When a neutral rhodium vacancy defect in Ir1 Rh1 Ta1 [P6₃/mmc, no. 194] (36-site supercell) is calculated with r²SCAN, the mean outward NN displacement Δr around the defect is -0.109 Å and the maximum change in position of a host atom is 0.284 Å.
When a neutral barium vacancy defect (14-fold site) in Ba3 Cu3 Si2 [R3̄m, no. 166] (32-site supercell) is calculated with r²SCAN, the mean outward NN displacement Δr around the defect is -0.090 Å and the maximum change in position of a host atom is 0.930 Å.
When a neutral titanium vacancy defect in Co2 Cr1 Ti1 [P4/mmm, no. 123] (32-site supercell) is calculated with r²SCAN (remark: doubtful), the mean outward NN displacement Δr around the defect is 0.023 Å and the maximum change in position of a host atom is 0.119 Å.
When a neutral hafnium vacancy defect in Hf1 N1 Zr2 [Immm, no. 71] (36-site supercell) is calculated with r²SCAN, the mean outward NN displacement Δr around the defect is 0.001 Å and the maximum change in position of a host atom is 0.058 Å.
We ran r²SCAN on a neutral selenium vacancy defect (site 5 of 6) in Cd2 Mg1 Se6 Zn3 [P3m1, no. 156] (36-site supercell) and found that its mean outward NN displacement Δr around the defect is -0.010 Å and its maximum change in position of a host atom is 0.970 Å.
We ran r²SCAN on a neutral palladium vacancy defect in Al9 Ba1 Pd2 [P6/mmm, no. 191] (24-site supercell) and found that its mean outward NN displacement Δr around the defect is -0.222 Å and its maximum change in position of a host atom is 0.222 Å.
We ran r²SCAN on a neutral bromine vacancy defect in Br6 Mn1 Rb4 [R3̄c, no. 167] (44-site supercell) and found that its mean outward NN displacement Δr around the defect is 0.003 Å and its maximum change in position of a host atom is 0.163 Å.
We ran r²SCAN on a neutral palladium-on-aluminum antisite in Al2 Pd5 [P1̄, no. 2] (28-site supercell) and found that its mean outward NN displacement Δr around the defect is 0.040 Å and its maximum change in position of a host atom is 0.305 Å.
We ran r²SCAN on a neutral hafnium vacancy defect (site 2 of 2) in Hf3 Mg1 Pd12 [P4/mmm, no. 123] (32-site supercell) and found that its mean outward NN displacement Δr around the defect is -0.028 Å and its maximum change in position of a host atom is 0.156 Å.
We ran r²SCAN on a neutral Nb-on-Y antisite in Y2TiNbGe2 [P-4m2] (24-atom cell) and found that its mean outward NN displacement Δr around the defect is -0.038 Å and its maximum change in position of a host atom is 0.092 Å.
We ran r²SCAN on a neutral iron-on-antimony antisite in Co1 Fe1 Sb2 Ti2 [P4̄m2, no. 115] (24-site supercell) (remark: doubtful) and found that its mean outward NN displacement Δr around the defect is -0.098 Å and its maximum change in position of a host atom is 0.104 Å.
We ran r²SCAN on a neutral palladium vacancy defect (site 2 of 5) in In1 Mg1 Pd14 [P4/mmm, no. 123] (32-site supercell) and found that its mean outward NN displacement Δr around the defect is -0.034 Å and its maximum change in position of a host atom is 0.047 Å.
We ran r²SCAN on a neutral Ir-on-In antisite in Ir7In [Fm-3m] (32-atom cell) and found that its mean outward NN displacement Δr around the defect is -0.052 Å and its maximum change in position of a host atom is 0.052 Å.
We ran r²SCAN on a neutral hafnium vacancy defect (site 4 of 4) in ordered Hf₀.₈₇₅Zr₀.₁₂₅N [P1̄, no. 2] (32-site supercell) and found that its mean outward NN displacement Δr around the defect is 0.094 Å and its maximum change in position of a host atom is 0.123 Å.
We ran r2SCAN+D3(BJ) on a neutral Zn vacancy in MgSn2ZnO4 [Pm] (32-atom cell) and found that its mean outward NN displacement Δr around the defect is 0.197 Å and its maximum change in position of a host atom is 0.562 Å.
We ran r²SCAN on a neutral Zr vacancy in Zr3RhCu2Al3 [P31m] (27-atom cell) and found that its mean outward NN displacement Δr around the defect is -0.004 Å and its maximum change in position of a host atom is 0.180 Å.
When a neutral europium vacancy defect in Eu1 O2 Rb1 [R3̄m, no. 166] (28-site supercell) is calculated with GGA-PBEsol, the mean outward NN displacement Δr around the defect is 0.398 Å and the maximum change in position of a host atom is 0.413 Å.
When a neutral zinc vacancy defect (site 1 of 2) in Cu1 Hf4 Zn3 [P4/mmm, no. 123] (32-site supercell) is calculated with r²SCAN, the mean outward NN displacement Δr around the defect is -0.077 Å and the maximum change in position of a host atom is 0.085 Å.
We ran r²SCAN on a neutral Au-on-Sn antisite in Ca3Au9Sn2 [C2/m] (28-atom cell) and found that its mean outward NN displacement Δr around the defect is -0.008 Å and its maximum change in position of a host atom is 0.116 Å.
We ran r²SCAN on a neutral niobium vacancy defect (site 3 of 3) in C1 N4 Nb3 V2 [P3m1, no. 156] (40-site supercell) and found that its mean outward NN displacement Δr around the defect is 0.085 Å and its maximum change in position of a host atom is 0.137 Å.
When a neutral Se vacancy (next to 2 Hf and 1 Te) in HfTeSe4 [C2/m] (36-atom cell) is calculated with r2SCAN+D3(BJ), the mean outward NN displacement Δr around the defect is -0.070 Å and the maximum change in position of a host atom is 0.821 Å.
We ran r²SCAN on a neutral Al vacancy (next to 8 Al, 1 Mo and 3 Nb) in TaNbMoAl9 [Cm] (36-atom cell) and found that its mean outward NN displacement Δr around the defect is -0.057 Å and its maximum change in position of a host atom is 0.183 Å.
We ran HSE06 on a neutral iron vacancy defect in Fe1 La1 O6 Sn1 Sr1 [Pc, no. 7] (40-site supercell) (remark: not the ground state) and found that its mean outward NN displacement Δr around the defect is 0.142 Å and its maximum change in position of a host atom is 0.296 Å.
When a neutral magnesium-on-zirconium antisite (next to 1 Mg, 12 Ni and 3 Zr) in Mg1 Ni8 Zr3 [Cm, no. 8] (36-site supercell) is calculated with r²SCAN, the mean outward NN displacement Δr around the defect is -0.014 Å and the maximum change in position of a host atom is 0.126 Å.